Formula, Space group, System, Method, Calculated band gap Eg [eV]
ordered Rb0.8K0.2F(100) slab, "I4/mmm, tetragonal", 7.9 Å thin film, HISS+SOC, 7.0
MgCd2STe2(11-20) slab, "P3m1, trigonal", 8.8 Å thin film, HSE06 hybrid DFT, 2.5